DFT results

interstitial O near the interface of amorphous HfO2 on amorphous In2O3, 1.1 Å into the amorphous In2O3 from interface 2, bonded to 2 In + 1 O at charge +2, bonded to 1 Hf + 3 In at charge -2, Fermi level at the VBM of amorphous In2O3, against O2 molecules; HISS (remark: one site in one model; includes a wider rearrangement of the stack; the defect moves or rebonds away from this site; not converged with the cell's size; not checked against measurements); defect formation energy in charge state 0: 0.18 eV; defect formation energy in charge state -1: 3.27 eV